{"compound": "orthorhombic MgNiO3", "space_group": "Pnma, #62", "method": "HSE", "calculated Eg^dir [eV]": 1.20, "calculated E_gap with SO coupling [eV]": 1.11, "calculated smallest same-k valence-to-conduction gap with SOC [eV]": 1.21}
{"compound": "tetragonal CuTa2O6", "space_group": "P42/mnm, #136", "method": "HSE", "calculated Eg^dir [eV]": 2.36}